Calculated properties

Compound; Case; Theory; Remark; Result
freestanding ZrO2 membrane with (101) faces and 5 cation layers, derived from the tetragonal P42/nmc polymorph; Miller indices referred to a 3.6 × 3.6 × 5.2 Å cell, under +3% biaxial strain, clean surfaces; LDA on r2SCAN+rVV10 geometries; "not checked against measurements; it may have no barrier to the lower form; only metastable"; "specific surface energy (mean of both faces, relative to the equally strained crystal) 1.5 J m-2; energy with respect to strain-free monoclinic bulk (P21/c) 585.3 meV per cation; unsigned vacuum potential jump ΔV_vac between opposite faces 0.00 eV"
a free-standing (110) film of 3 cation layers cut from non-polar orthorhombic (Pbcn) HfO2; indexed on a 4.9 × 5.7 × 5.2 Å cell, bare; one-shot HSE06 on r2SCAN+rVV10 orbitals and geometries; not checked against measurements; "specific surface energy (mean of both faces) 1.5 J m-2; energy measured from that of the bulk P21/c monoclinic structure 660.5 meV per cation; parent bulk phase energy with the monoclinic (P21/c) bulk set to zero 65.4 meV per cation"
a free-standing (100) film of 6 cation layers cut from polar orthorhombic (Pca21) Hf0.5Zr0.5O2; polar axis c, Hf and Zr in alternate planes, at -3% biaxial strain, bare; one-shot HSE06 on r2SCAN+rVV10 orbitals and geometries; not checked against measurements; "specific surface energy (mean of both faces, relative to the equally strained crystal) 1.5 J m-2; energy with respect to strain-free monoclinic bulk (P21/c) 522.7 meV per cation; ΔE_bulk of the parent crystal at the same strain vs. the strain-free m-phase (P21/c) 151.1 meV per cation"